{"compound": "Mg6Zn3Cd", "space_group": "Cm", "method": "PET-MAD-S 1.6 (machine-learned potential)", "ω_max(Γ) of the simulation cell [cm^-1]": 301.2}
{"compound": "HfZr2Ru3Fe3Si3", "space_group": "Imm2", "method": "HSE06", "ω_max(Γ) of the simulation cell [cm^-1]": 352.4, "mixing energy relative to ZrRuFeSi and HfRuFeSi in the F-43m structure [meV atom⁻¹]": -0.187}
{"compound": "MnHgCl2", "space_group": "C2/m", "system": "+2.4% biaxial strain in the (010) plane", "method": "r²SCAN", "ω_max(Γ) of the simulation cell [cm^-1]": 261.5, "maximum atom-resolved spin moment [μB]": 4.560}
{"compound": "iron orthotantalate", "space_group": "I-4m2", "system": "biaxially strained by -1.2% in the (001) plane", "method": "r²SCAN", "ω_max(Γ) of the simulation cell [cm^-1]": 968.4, "strain energy [meV atom⁻¹]": 3.549, "half-trace of the in-plane stress tensor (compression negative) [GPa]": -3.852}
{"compound": "YRhNiIn", "space_group": "Imm2", "method": "SevenNet-l3i5 (machine-learned potential)", "ω_max(Γ) of the simulation cell [cm^-1]": 170.0}
{"compound": "Li2MgCdBiSb", "space_group": "Pmm2", "method": "PBEsol", "ω_max(Γ) of the simulation cell [cm^-1]": 309.4, "mixing energy relative to Li2MgCdBi2 and Li2MgCdSb2 in the P-4m2 structure [meV atom⁻¹]": 2.695}
{"compound": "HfV2InC", "space_group": "P4/mmm", "method": "SevenNet-0 (machine-learned potential)", "ω_max(Γ) of the simulation cell [cm^-1]": 654.9}
{"compound": "ordered Ba0.25Sr0.25Ca0.5O", "space_group": "P4/mmm", "method": "r²SCAN", "ω_max(Γ) of the simulation cell [cm^-1]": 384.7}
{"compound": "TiTaSi", "space_group": "P4/nmm", "method": "PET-OMat-S (machine-learned potential)", "ω_max(Γ) of the simulation cell [cm^-1]": 367.5}
{"compound": "W3Te5S", "space_group": "Cm", "method": "r²SCAN+rVV10", "ω_max(Γ) of the simulation cell [cm^-1]": 362.5, "mixing energy relative to WS2 and WTe2 in the R3m structure [meV atom⁻¹]": 17.77}
{"compound": "Ag2HfBr5Cl", "space_group": "Cm", "method": "r²SCAN+D3(BJ)", "ω_max(Γ) of the simulation cell [cm^-1]": 281.2, "mixing energy relative to Ag2HfCl6 and Ag2HfBr6 in the P-31m structure [meV atom⁻¹]": -0.477}
{"compound": "KYLuF7", "space_group": "Amm2", "method": "PBEsol", "ω_max(Γ) of the simulation cell [cm^-1]": 515.4}
{"compound": "Cd4Zn2SeS3Te2", "space_group": "C2", "method": "r²SCAN", "ω_max(Γ) of the simulation cell [cm^-1]": 286.3, "mixing energy relative to Cd2ZnS2Te and Cd2ZnSe2Te in the I-4m2 structure [meV atom⁻¹]": 1.621}
{"compound": "FeRh2In", "space_group": "R-3m", "system": "+2% biaxial strain in the (0001) plane, other dimensions held", "method": "SevenNet-0 (machine-learned potential)", "remark": "not the ground state", "ω_max(Γ) of the simulation cell [cm^-1]": 169.0, "strain energy [meV atom⁻¹]": 12.98, "half-trace of the in-plane stress tensor (compression negative) [GPa]": 6.338}
{"compound": "HfGe2N4", "space_group": "I-42d", "method": "r²SCAN+D3(BJ)", "ω_max(Γ) of the simulation cell [cm^-1]": 829.1}
{"compound": "ordered Na0.25Li1.75O", "space_group": "Imm2", "method": "HSE06", "ω_max(Γ) of the simulation cell [cm^-1]": 678.2}